DFT results

Ba2Ru4Ge3As [Amm2], 99Ru Mössbauer resonance by r2SCAN → Ru isomer shift relative to Ru metal -0.52 mm/s, Ru quadrupole coupling constant 0.43 mm/s, electric field gradient Vzz at Ru 5.56 ×10²¹ V/m², ηQ(Ru) 0.02
Co5RuGa6 [Cmmm], 99Ru Mössbauer resonance by r2SCAN → Ru isomer shift relative to Ru metal -0.52 mm/s, Ru quadrupole coupling constant -0.09 mm/s, electric field gradient Vzz at Ru -1.14 ×10²¹ V/m², ηQ(Ru) 0.00
Y2RuRh [Fm-3m], 99Ru Mössbauer resonance by r2SCAN → Ru isomer shift relative to Ru metal -0.23 mm/s, Ru quadrupole coupling constant 0.00 mm/s
ZrTiRu [Imma], 99Ru Mössbauer resonance by r2SCAN → Ru isomer shift relative to Ru metal 0.19 mm/s, Ru quadrupole coupling constant -0.78 mm/s, electric field gradient Vzz at Ru -10.0 ×10²¹ V/m², ηQ(Ru) 0.20
LuRuH4 [Ama2], 99Ru Mössbauer resonance by r2SCAN → Ru isomer shift relative to Ru metal -0.30 mm/s, Ru quadrupole coupling constant 0.19 mm/s, electric field gradient Vzz at Ru 2.51 ×10²¹ V/m², ηQ(Ru) 0.03
K2TlRuCl6 [P-1], 99Ru Mössbauer resonance by r2SCAN+rVV10 → Ru isomer shift relative to Ru metal -0.67 mm/s, Ru quadrupole coupling constant -1.61 mm/s, electric field gradient Vzz at Ru -20.8 ×10²¹ V/m², ηQ(Ru) 0.20
Ca2RuAgN [P4/mmm], 99Ru Mössbauer resonance by r2SCAN → Ru isomer shift relative to Ru metal 0.01 mm/s, Ru quadrupole coupling constant -1.71 mm/s, electric field gradient Vzz at Ru -22.0 ×10²¹ V/m², ηQ(Ru) 0.00
ZrRuRhPt [Pmmm], 99Ru Mössbauer resonance by r2SCAN → Ru isomer shift relative to Ru metal -0.20 mm/s, Ru quadrupole coupling constant -0.20 mm/s, electric field gradient Vzz at Ru -2.53 ×10²¹ V/m², ηQ(Ru) 0.78
Y2MnRuSi2 [P-4m2], 99Ru Mössbauer spectrum by r2SCAN → Ru isomer shift relative to Ru metal -0.25 mm/s, Ru quadrupole coupling constant -0.15 mm/s, electric field gradient Vzz at Ru -1.96 ×10²¹ V/m², ηQ(Ru) 0.00
HfRu3B [Pm-3m], 99Ru Mössbauer resonance by r2SCAN → Ru isomer shift relative to Ru metal -0.18 mm/s, Ru quadrupole coupling constant -0.70 mm/s, electric field gradient Vzz at Ru -9.00 ×10²¹ V/m², ηQ(Ru) 0.00
RuI2Cl [Amm2], 99Ru Mössbauer resonance by r2SCAN+rVV10 → Ru isomer shift relative to Ru metal -0.68 mm/s, Ru quadrupole coupling constant 1.18 mm/s, electric field gradient Vzz at Ru 15.3 ×10²¹ V/m², ηQ(Ru) 0.07
NaLiRuF6 [C2/c], 99Ru Mössbauer resonance by r2SCAN → Ru isomer shift relative to Ru metal -0.32 mm/s, Ru quadrupole coupling constant 1.76 mm/s, electric field gradient Vzz at Ru 22.8 ×10²¹ V/m², ηQ(Ru) 0.36